PET-OMAD-S (machine-learned potential) predicts that SrCaNBr (space group P2/m) has a volume of 22.0 Å³/atom.